PBEsol on HSE06 geometries predicts that S at a substitutional site next to Zn at a substitutional site in c-silicon (charge +1, spin 1/2, about Cs symmetry, nucleus: Si with 4 Si at 2.35 to 2.37 Å, 2.36 Å from the atom with the most spin, mean of 2 alike) (remark: probably depends on the cell's size; the isotropic part lacks core polarization) has an isotropic hyperfine interaction with the ²⁹Si nucleus of -5.71 MHz and a ²⁹Si dipolar hyperfine coupling T (A∥ = a_iso + 2T) of -3.93 MHz.
PBEsol on HSE06 geometries predicts that an Os substitutional on Si in 4H-silicon carbide (4H polytype, charge +1, spin 1/2, on the quasi-cubic site of Si, about Cs symmetry, nucleus: Si with 4 C at 1.88 to 1.90 Å, 3.15 Å from the atom with the most spin) (remark: the isotropic part lacks core polarization) has an isotropic hyperfine interaction with the ²⁹Si nucleus of 3.20 MHz and a ²⁹Si dipolar hyperfine coupling T (A∥ = a_iso + 2T) of -0.27 MHz.